Simulation summary

rev-vdW-DF2 run on α-cristobalite SiO2(101) with 4.9 single silanols per nm², band of the skeletal bend at CH bonded to two C and Ru (mixed with the Ru-C stretch of C bonded to O and Ru; skeletal bend at Ru bonded to six C and O; the lower in wavenumber of 2 such; one mode per cell) at the reacting site after the step Ru(chd)(CO)3 → Ru(chd)(CO)2* + CO (chd = 1,3-cyclohexadiene), 1.6 nm² cell (remark: not checked against measurements; the product may have lower forms) finished: infrared intensity (per cell, field normal to the surface) = 0.2 km/mol